## interstitial H in amorphous InGaZnO4 of low density (4.75 g/cm³)
HISS results
remark: a learned potential made the glass; not checked against measurements; in r2SCAN it would probably ionise first at some sites; a larger cell would probably lower r2SCAN's barrier at some sites
σ over sites of the lowest single-hop barrier for metal-bonded H to hydroxyl, charge -1: 0.41 eV